Computed values

We ran r2SCAN-D4/SMD//B3LYP-D4 with no outer waters and a literature proton hydration energy on the aqueous half-reaction [WOF4(H2O)]⁻ + e⁻ ⇌ [WF4(OH)2]²⁻ (remark: the same calculation in ωB97M-V/SMD missed its lab check; the method's mean absolute error on like measurements is 0.26 V) and found that its standard electrode potential relative to the standard hydrogen electrode (SHE) is -1.61 V.